Calculated properties

At the HISS level, near-interface N_O plus H in an a-Al2O3/a-InGa3Zn2O8 stack (at a depth of 6.3 Å in amorphous InGa3Zn2O8 from interface 1) (remark: one site in one model; shallow levels aren't counted; the passivant doesn't stay bonded at the defect; includes a wider rearrangement of the stack; a more oxidized form may be more stable) shows a stable charge with the Fermi level at the VBM of amorphous InGa3Zn2O8 of 6 e and a stable charge with the Fermi level at the CBM of amorphous InGa3Zn2O8 of 0.00 e.